According to r2SCAN+rVV10, the band of the umbrella of CH3 bonded to Si (3 modes per cell) at the reacting site after the step Si-H* + SiMe3(NMe2) → Si-SiMe3* + HNMe2 on Si(100)-(2×1) with the dangling bond of each dimer atom saturated by H (1.2 nm² per periodic cell) (remark: the product may have lower forms) has a harmonic wavenumber (intensity-weighted mean) of 1255 cm-1 and a harmonic wavenumber with D in place of H of 994 cm-1.
At the GGA-PBEsol level, the band of the bend of CH bonded to two C and Hf (the highest in wavenumber of 5 such; 2 modes per cell) at the reacting site after the step O-H* + Hf(MeCp)2Me(OMe) → O-Hf(MeCp)2(OMe)* + CH4 on alpha-cristobalite SiO2 (101) surface carrying 4.9 × 10¹⁴ single silanols/cm² (1.6 nm² per periodic cell) (remark: such values missed their lab check in r2SCAN+rVV10; the product may have lower forms) shows a harmonic wavenumber (intensity-weighted mean) of 1211 cm-1.